Simulation summary

Q: What does r²SCAN give for the (010) surface of Na2H4Te2O7 [P-1] (ending in H over H, O, HO and H)?
A: The theoretical forbidden gap width at the crystal surface is 4.17 eV.

Q: What does r²SCAN give for the SrGaSbO(10-10) surface [P6_3mc, No. 186] (terminated by half a layer of Ga2O2 over SrSb)?
A: The theoretical forbidden gap width at the crystal surface is 0.99 eV.

Q: What does r²SCAN give for the (001) surface of BaMo2TeO9 [P21] (ending in Ba over O)?
A: The theoretical forbidden gap width at the crystal surface is 3.14 eV.

Task: estimate the r²SCAN result for the (11-20) surface of ZnTiN2 [P3m1] (ending in ZnTiN2 over ZnTiN2).
Answer: theoretical forbidden gap width at the crystal surface 1.35 eV

Task: estimate the r²SCAN result for the β-HfMo2O8(11-1) surface [C2/c, No. 15] (terminated by 2 O over O).
Answer: theoretical forbidden gap width at the crystal surface 3.02 eV

Task: estimate the r²SCAN result for the SrAl2O(BO3)2(01-12) surface [R-3c, No. 167] (terminated by half a layer of O over half a layer of Sr, half a layer of O and B).
Answer: theoretical forbidden gap width at the crystal surface 2.60 eV

Q: What does r²SCAN give for the mullite-type Bi2Ga4O9(100) surface (terminated by Bi over GaO)?
A: The theoretical forbidden gap width at the crystal surface is 2.84 eV.

Task: estimate the r2SCAN+U result for the NaVSi2O6 pyroxene(100) surface (terminated by half a layer of NaV over O).
Answer: theoretical forbidden gap width at the crystal surface 1.46 eV